Computed values

r2SCAN+rVV10 with HSE06 band edges gives monolayer ZrSe3 on Pd(111) (remark: the sheet didn't stay whole; this method failed a lab check: a barrier's change between two contacts, against spectra) a φBn of 0.373 eV and a φBp of 0.850 eV.
r2SCAN+rVV10 with HSE06 band edges gives P63/mmc Ru(10-10) on Cmc21 SrBi2Ta2O9(110) (remark: this method failed a lab check: a barrier's change between two metals on one substrate) a φBn of 0.598 eV and a φBp of 3.14 eV.
r2SCAN with HSE06 band edges gives a ZrSi contact to AlAs(001) (remark: this method failed a lab check: a barrier's change between two contacts on one III–V crystal; this method failed a lab check: a barrier's change between two nitrides or other such compounds on Si or Ge) a φBn of 0.759 eV and a φBp of 1.23 eV.
r2SCAN+rVV10 with HSE06 band edges predicts that rhombohedral Th3N4(0001) with a hexagonal Hf(0001) overlayer (remark: this method failed a lab check: a barrier's change between two metals on one substrate) has a φBn of 0.611 eV and a φBp of 1.62 eV.
r2SCAN+rVV10 with HSE06 band edges predicts that cubic LaAlO3(110) with a body-centered cubic Ta(110) overlayer (remark: this method failed a lab check: a barrier's change between two metals on one substrate) has a φBn of 0.459 eV and a φBp of 4.41 eV.
r2SCAN+rVV10 with HSE06 band edges predicts that orthorhombic Ag2SiO3(010) with a H-phase Ti2AlN(0001) overlayer (remark: this method failed a lab check: a barrier's change between two metals on one substrate) has a φBn of 0.373 eV and a φBp of 1.65 eV.
r2SCAN+rVV10 with HSE06 band edges gives the Sr2TiO4(001)/Ni(111) interface a φBn of 0.863 eV.
r2SCAN+rVV10 with HSE06 band edges gives Fm-3m Cu(100) on I4/mmm Ba2SnO4(001) (remark: this method failed a lab check: a barrier's change between two metals on one substrate) a φBn of 1.15 eV and a φBp of 3.27 eV.
r2SCAN+rVV10 with HSE06 band edges predicts that triclinic HfZrO4(001) [baddeleyite (001)] with a cubic TaC(100) overlayer, fit 2 (remark: this method failed a lab check: a barrier's change between two metals on one substrate) has a φBn of 1.72 eV and a φBp of 3.65 eV.
r2SCAN+rVV10 with HSE06 band edges predicts that Cmmm Ta5B6(111) on Pnma SnS(100) (remark: this method failed a lab check: a barrier's change between two metals on one substrate) has a φBn of 0.378 eV and a φBp of 0.851 eV.
r2SCAN+rVV10 with HSE06 band edges gives tetragonal AgAlS2(101) with an orthorhombic Hf3AlN(021) overlayer (remark: this method failed a lab check: a barrier's change between two metals on one substrate) a φBn of 0.748 eV and a φBp of 2.44 eV.
r2SCAN with HSE06 band edges gives an YSb contact to Ga2AsSb(110) (remark: this method failed a lab check: a barrier's change between two contacts on one III–V crystal; this method failed a lab check: a barrier's change between two nitrides or other such compounds on Si or Ge) a φBn of 0.118 eV and a φBp of 0.294 eV.
r2SCAN+rVV10 with HSE06 band edges gives the Li2CO3(001)/Ir(111) interface a φBn of 4.80 eV.
r2SCAN+rVV10 with HSE06 band edges predicts that scheelite HfGeO4(112) with an orthorhombic AuSn4(010) overlayer (remark: this method failed a lab check: a barrier's change between two metals on one substrate) has a φBn of 2.55 eV and a φBp of 3.69 eV.
r2SCAN+rVV10 with HSE06 band edges predicts that trigonal BaMg2Sb2(0001) with an orthorhombic Pd3Te2(110) overlayer (remark: this method failed a lab check: a barrier's change between two metals on one substrate) has a φBn of 0.624 eV and a φBp of 0.542 eV.
r2SCAN+rVV10 with HSE06 band edges gives Fm-3m Ir(110) on P-3m1 La2O3(0001) (remark: this method failed a lab check: a barrier's change between two metals on one substrate) a φBn of 2.71 eV and a φBp of 2.57 eV.